Within CHGNet 0.3.0+D3(BJ) (machine-learned potential), a (001)-oriented monoclinic copper(II) hexafluorozirconate surface (C2/m) (4.1 Å thick) is found to have a γ_surf of 0.27 J/m².
a (100)-oriented TlSe-type InGaSe2 surface (I4/mcm) (8.1 Å thick) was studied in r²SCAN+D3(BJ)-ATM, where its γ_surf equals 0.23 J/m².
Within r²SCAN, a (10-11)-oriented μ-Ta7Ni6 surface (8.3 Å thick) is found to have a γ_surf of 3.01 J/m².
Within r²SCAN+rVV10, a (010)-oriented monoclinic SrW2O6 surface (C2/m) (4.4 Å thick) is found to have a γ_surf of 1.26 J/m².
a (110)-oriented cubic AgSnSb surface (F-43m) (4.8 Å thick) was studied in LDA (remark: doubtful: it includes the strain energy of another functional's geometry), where its γ_surf equals 0.60 J/m².
a (010)-oriented monoclinic Pt2AuZn6 surface (C2/m) (3.8 Å thick) was studied in PET-MAD-S 1.6 (machine-learned potential), where its γ_surf equals 1.12 J/m².
Within HSE, a (010)-oriented monoclinic TiGa2F8 surface (C2/m) (3.4 Å thick) is found to have a γ_surf of 0.69 J/m².
a (110)-oriented orthorhombic Ag2SnTiS4 surface (Pmn21) (10.5 Å thick) was studied in r²SCAN, where its γ_surf equals 0.14 J/m².
a (110)-oriented cubic MgAgBi surface (F-43m) (11.7 Å thick) was studied in HSEsol (remark: doubtful: it includes the strain energy of another functional's geometry), where its γ_surf equals 0.61 J/m².
Within HSE12s, a (010)-oriented monoclinic CaAg3Ga3 surface (P21/m) (8.7 Å thick) (remark: doubtful: it includes the strain energy of another functional's geometry) is found to have a γ_surf of 0.71 J/m².
The (110) surface of wolframite-type FeMoO4 (P2/c) (3.6 Å film) was studied in optB86b-vdW+SOC (remark: doubtful: it includes the strain energy of another functional's geometry), where its γ_surf equals 1.01 J/m².
The (010) surface of NaLiTe (Pnma) (9.1 Å film) was studied in rSCAN (remark: doubtful: it includes the strain energy of another functional's geometry), where its γ_surf equals 0.42 J/m².
a (100)-oriented orthorhombic In2GaAs3 surface (Cmc21) (4.1 Å thick) was studied in r²SCAN+D3(BJ), where its γ_surf equals 0.57 J/m².
a (010)-oriented monoclinic SrBiO2Cl surface (P21/m) (6.3 Å thick) was studied in r²SCAN+D4, where its γ_surf equals 0.65 J/m².
a (11-20)-oriented rhombohedral La2CoCuO6 surface (R-3) (10.9 Å thick) was studied in SevenNet-l3i5 (machine-learned potential), where its γ_surf equals 0.53 J/m².
Within PET-OMat-S (machine-learned potential), a (110)-oriented tetragonal MgTiCuIn surface (P4mm) (6.4 Å thick) is found to have a γ_surf of 1.02 J/m².
Within r²SCAN, a (001)-oriented orthorhombic yttrium chromite surface (5.2 Å thick) (remark: not the ground state) is found to have a γ_surf of 1.74 J/m².
The (010) surface of MnPt2Zn8 (Immm) (10.5 Å film) was studied in SOGGA (remark: not the ground state; doubtful: it includes the strain energy of another functional's geometry), where its γ_surf equals 1.20 J/m².
a (100)-oriented orthorhombic Sc2SbSe surface (Pnma) (13.5 Å thick) was studied in SevenNet-0 (machine-learned potential), where its γ_surf equals 0.99 J/m².
Within r²SCAN, a (11-20)-oriented trigonal Ta2NbCN2 surface (P3m1) (4.4 Å thick) is found to have a γ_surf of 3.19 J/m².
a (10-10)-oriented rhombohedral BaRh2In surface (R-3m) (6.7 Å thick) was studied in LDA, where its γ_surf equals 1.46 J/m².
a (100)-oriented tetragonal In2Ga2AlAs5 surface (I-4m2) (4.1 Å thick) was studied in r²SCAN+SOC (remark: doubtful: it includes the strain energy of another functional's geometry), where its γ_surf equals 0.54 J/m².
a (11-20)-oriented trigonal SrRh2O6 surface (P-31m) (5.2 Å thick) was studied in GGA-PBEsol, where its γ_surf equals 1.02 J/m².
Within HSEsol, a (100)-oriented tetragonal Ag2TeI4 surface (I4/m) (12.0 Å thick) (remark: doubtful: it includes the strain energy of another functional's geometry) is found to have a γ_surf of 0.20 J/m².